Calculated properties

Nb6HfMgO11(101) surface [P2_1/m, monoclinic] | r²SCAN (remark: may be polar) | surface formation energy 1.5 J/m2
BaPt3O4 [Pm-3n] | r²SCAN | total magnetic moment per atom 0.0 μB/atom
Al2GaIr4CsGe [P4/nmm, tetragonal] | HSE | calculated electronic band gap 0.0 eV
CdTi2N(001) surface [C2/m, monoclinic] | RPBE (remark: on (001), next to Cd) | activation barrier E_a for dissociating gaseous H2 on the surface, calculated with the RPBE functional 1.62 eV | RPBE transition-state energy for H2 dissociation 1.62 eV | RPBE energy of H2 fragments coadsorbed on neighboring sites 0.83 eV
TiSrN2(100) surface [P4/nmm, tetragonal] | RPBE | ΔE_N (RPBE) 0.99 eV
KGdI4 [P2/m] | HSE | ΔE_f -1.6 eV/atom
CuIr2La3(001) surface [Pnma, orthorhombic] | r²SCAN (remark: on (001), C next to La, H to Ir) | r2SCAN dissociative adsorption energy of CH4 (adjacent fragments) -0.13 eV
Bi2OSe2 [P4/nmm, tetragonal] | r2SCAN+D4 | incompressibility 63 GPa
Sc2MgO4 [Fd-3m, cubic] | r2SCAN+rVV10 | crystal density 3.57 g/cm^3 | E_hull (compound itself excluded from the hull) 53 meV atom⁻¹ | cohesive energy of the solid 6.69 eV/atom
Ra2Ba2O7 [P4/nmm, tetragonal] | HSE | ΔE_f -1.9 eV/atom
Co2UB2(110) surface [I4/mmm, tetragonal], no spin | GGA-PBEsol | workfunction 4.2 eV
GaRu2Sc(100) surface [P4/mmm, tetragonal] | r²SCAN | surface formation energy 2.1 J/m2
CaSiS3 [C2/c, monoclinic] | HSE | calculated electronic band gap 3.6 eV
Na4P2S6 [C2/m] | r2SCAN+rVV10 | crystal density 2.17 g/cm^3 | E_hull (compound itself excluded from the hull) -46 meV atom⁻¹ | cohesive energy of the solid 3.52 eV/atom
Pt2LaSr2(10-11) surface [R-3, rhombohedral] | RPBE | ΔE_N (RPBE) -0.46 eV
Pd3Zr [P6_3/mmc, hexagonal], neutral point defect v_Pd | r²SCAN | total magnetic moment change ΔM upon vacancy formation 0.00 Bohr magnetons
BeCdO2(210) surface [Pna2_1, orthorhombic] | r²SCAN | surface formation energy 1.0 J/m2
PtFe2 [P2/m, monoclinic] | r²SCAN | total magnetic moment per atom 2.2 μB/atom
InTa24Se7(001) surface [P4mm, tetragonal] | r2SCAN+rVV10 | surface formation energy 0.3 J/m2
TaAu3S4 [P-43m, cubic] | r²SCAN | ΔE_f -0.4 eV/atom
Sn5Ru8Ta3 [C2/m, monoclinic] | r²SCAN | shear modulus 84 GPa | elastic modulus 220 GPa
CsNa2As [Pmmn], (001) surface | r2SCAN+rVV10 | surface formation energy 0.4 J/m2
CaNaSbO4 [Pbcn, orthorhombic] | r²SCAN | incompressibility 99 GPa
HfRb2Te3 [C2/m, monoclinic] | r2SCAN+rVV10 | ΔE_f -1.1 eV/atom
Al3O5H(112) surface [Cc, monoclinic] | r²SCAN | surface formation energy 1.8 J/m2
Re2Si3 [I4/mmm, tetragonal] | r²SCAN | crystal density 11.71 g/cm^3 | E_hull (compound itself excluded from the hull) 73 meV atom⁻¹ | cohesive energy of the solid 6.14 eV/atom | total density of states (TDOS) at E_F 0.16 per eV per atom
corundum-type indium sulphide | GGA-PBEsol | calculated electronic band gap 0.5 eV [experimental value: In2S3 (β, I41/amd): band gap 2.0 eV]
Zr6GeSi(110) surface [P-4, tetragonal] | r²SCAN | workfunction 3.4 eV
ScTlO3 [Ibca, orthorhombic] | r²SCAN | total magnetic moment per atom 0.0 μB/atom
SrFe2Ge2 [C2/m], neutral Fe vacancy | r²SCAN | total magnetic moment change ΔM upon vacancy formation 2.55 Bohr magnetons
Au2SiS3 [C222, orthorhombic] | HSE | calculated smallest valence-to-conduction band separation at the same k-point 2.74 eV
YF3 [P-3c1] | r2SCAN+rVV10 | incompressibility 142 GPa